First-principles data

formula	case	theory	magnetization integrated over the atomic spheres of the HCl at 26.8 fs [μ_B]	magnetization integrated over the atomic spheres of the HCl at 55.3 fs [μ_B]	magnetization integrated over the atomic spheres of the HCl at 86.8 fs [μ_B]	magnetization integrated over the atomic spheres of the HCl at 124.3 fs [μ_B]	magnetization integrated over the atomic spheres of the HCl at 169.3 fs [μ_B]	magnetization integrated over the atomic spheres of the HCl at 221.8 fs [μ_B]
α-cristobalite SiO2(101) with 4.9 single silanols per nm², then modified (added HCl: 3.7 per nm²)	recoil ejection of HCl from the surface, kick along the outward normal to the group HCl as a whole, which has no covalent bonds to the surface and whose Cl is outermost, 1.63 nm² cell at 0 K, one trajectory after a recoil of 0.7592 eV	r2SCAN molecular dynamics	0.00	0.00	0.00	0.00	0.00	0.00